DFT results

With r2SCAN+rVV10, we obtain for Ca(001) on C-ended Ti3AlC(001) (antiperovskite structure) a W_sep of 1.64 J/m², a work of adhesion Wad (at most 2γ_metal) of 1.10 J/m², a Young's contact angle of 0 ° and an interfacial separation of 2.31 angstrom.